Calculated properties

With r²SCAN+rVV10, we obtain for NH4ZrF5·H2O [P21/c] an electron effective mass of 35.00 electron masses.

With r²SCAN+rVV10, we obtain for the 121Sb Mössbauer spectrum of KNaMg2Sb2 [P4mm] a mean isomer shift against InSb of 1.17 mm/s.

Calculations on hexagonal La5 Pb3 S1 [P6₃/mcm] with r2SCAN yield a mean Bader charge (La) of 1.38 e, a mean Bader charge (Pb) of -1.82 e and a mean Bader charge (S) of -1.43 e.

With r2SCAN, we obtain for tetragonal Ni15 Sb4 Ti1 [P4/mmm] a formation energy of -0.16 eV per atom.

Calculations on O3-lithium titanium disulfide with r2SCAN yield a reflectance (450 nm) of 27 %, a reflectance (550 nm) of 23 %, a reflectance (633 nm) of 18 % and a reflectance (650 nm) of 18 %.

Calculations on monoclinic Cu2 Hf1 K2 Se4 [C2/m] with r2SCAN yield a calculated band gap of 0.10 eV.

With HSE06, we obtain for monoclinic Li1 Na1 S4 Sb2 [C2] a calculated least direct gap of 1.34 eV, a calculated band gap with spin-orbit coupling of 1.23 eV and a calculated least direct gap with spin-orbit coupling of 1.23 eV.

With r2SCAN, we obtain for monoclinic Al5 La2 Ni5 [Pm] a volume of 16.2 Å³ per atom.

With r2SCAN, we obtain for orthorhombic Ag1 Cu1 O4 Pd1 [Imma] a volume of 11.8 Å³ per atom.

With r2SCAN, we obtain for RhPd2Al3 [P-3m1] a resistivity times mean free path along worst axis of 8.78 ×10⁻¹⁶ Ω m².

With r2SCAN, we obtain for tetragonal Al1 Zr5 [P4/mmm] an absorption of a small sphere in water (400 to 700 nm) of 15 μm²/μm³ and an absorption of a small sphere in water (700 to 1350 nm) of 4.7 μm²/μm³.

With r²SCAN+rVV10, we obtain for rhombohedral Br6 Ca1 Rb4 [R3̄c] a hole mass (in the ab plane) of 12 m_e and a hole mass (along c) of 19 m_e.